First-principles data

With DFT-PBEsol, we obtain for BaSrRu2O6 (Amm2) a heat of formation of -1.82 eV per atom.

With DFT (LDA), we obtain for Ge3Si3P8 (C2) (remark: doubtful: it includes the strain energy of another functional's geometry) a heat of formation of 0.12 eV per atom.

With DFT-PBE, we obtain for Tl2PbSnI6 (P4/mmm) a heat of formation of -0.62 eV per atom.

Calculations on LaYSc2O6 (Fm-3m) with DFT-PBEsol yield a heat of formation of -3.31 eV per atom.

With SevenNet-l3i5 (machine-learned potential), we obtain for TiIrCoNi (Pmmm) a heat of formation of -0.48 eV per atom.

With DFT (LDA), we obtain for Hg₄TeO₇ (F4̄3m) a heat of formation of -0.59 eV per atom.

With DFT-PBEsol, we obtain for ZrGeSi₂O₈ (P3m1) a heat of formation of -2.63 eV per atom.

Calculations on zirconium silicate (Pmc2₁) with MACE-MPA-0+D3(BJ) (machine-learned potential) yield a heat of formation of -3.11 eV per atom. In experiments on ZrSiO4 (zircon, I41/amd), the formation enthalpy is -2023.8 kJ/mol (298 K).

Calculations on AlB3As4 (Pmm2) with PET-MAD-S 1.6 (machine-learned potential) (remark: doubtful: it includes the strain energy of another functional's geometry) yield a heat of formation of 0.28 eV per atom.

Calculations on GaAlNAs (P3m1) with PET-OMAD-S (machine-learned potential) yield a heat of formation of -0.27 eV per atom.

With DFT (LDA), we obtain for InB₅P₆ (Amm2) (remark: doubtful: it includes the strain energy of another functional's geometry) a heat of formation of 0.29 eV per atom.

Calculations on GaAlBN3 (P3m1) with DFT-PBE (remark: doubtful: it includes the strain energy of another functional's geometry) yield a heat of formation of -0.66 eV per atom.

With PBE+U, we obtain for LiBaMnF₆ (lithium barium manganese fluoride) (Cc) a heat of formation of -3.38 eV per atom.

Calculations on AuHgH₃ (gold mercury hydride) (Pm3̄m) with PET-MAD-S 1.6 (machine-learned potential) yield a heat of formation of 0.91 eV per atom.

Calculations on W₂MoZrS₈ (tungsten molybdenum zirconium sulfide) (P6̄m2) with PET-OMat-S (machine-learned potential) (remark: doubtful: it includes the strain energy of another functional's geometry) yield a heat of formation of -0.90 eV per atom.

With rVV10, we obtain for Hg4S3Se (Pm) (remark: doubtful: it includes the strain energy of another functional's geometry) a heat of formation of -0.14 eV per atom.

With SCAN, we obtain for the Ni-Ga compound Ni₂Ga₃ (P3̄m1) a heat of formation of -0.46 eV per atom.

With AM05, we obtain for ZrTi₂Nb₂N₅ (zirconium titanium niobium nitride) (R3m) (remark: doubtful: it includes the strain energy of another functional's geometry) a heat of formation of -1.73 eV per atom.

Calculations on CuSnTeSe (R3m) with PET-OMat-S (machine-learned potential) yield a heat of formation of -0.16 eV per atom.

With DFT-PBE, we obtain for GeLaYO₄ (I4mm) a heat of formation of -2.62 eV per atom.

Calculations on Na2Mg5Sn3 (I4/mmm) with DFT-PBEsol yield a heat of formation of -0.20 eV per atom.

With PBE+D3(BJ), we obtain for the Sr-Al-Ga compound SrAl₃Ga (Cmmm) (remark: doubtful: it includes the strain energy of another functional's geometry) a heat of formation of -0.29 eV per atom.

With DFT-PBEsol, we obtain for cubic perovskite BiAlO₃ (optimized from Pm-3m input geometry) a heat of formation of -2.15 eV per atom.

Calculations on the Li-Ca-Bi compound LiCaBi (F4̄3m) with MACE-MPA-0 (machine-learned potential) yield a heat of formation of -0.69 eV per atom.